## RuNO2F6 [Cmmm], at a pressure of 6 GPa
r2SCAN+D3(BJ) results
lattice constant a: 6.610 Å
lattice constant c: 5.336 Å
density: 3.967 g/cm³
mean distance to the nearest neighbour: 1.632 Å